DFT results

GGA-PBE run on Al3ScO6 (R3, no. 146), Zr incorporated on the Sc sublattice (Zr_Sc), site fraction 1/4 finished: net spin moment of the cell = 1 μB
r²SCAN run on Ge2SiN4 (Cc), neutral N vacancy (site 4 of 4), 28-atom cell finished: net spin moment of the cell = 1 μB, largest spin moment on one atom = 0.101 μB
r²SCAN run on InScY2N4 (C2/m, no. 12), neutral In vacancy defect (Vac_In), supercell of 32 atoms (remark: doubtful: the moment doesn't fit the electron count, so bands are partly filled on this k-mesh) finished: net spin moment of the cell = 2.742 μB, largest spin moment on one atom = 0.322 μB
PBE+U run on MnLi3O2F2 (Cmmm, no. 65), Ni incorporated on the Mn sublattice (Ni_Mn), site fraction 1/4 finished: net spin moment of the cell = 3 μB, largest spin moment on one atom = 3.821 μB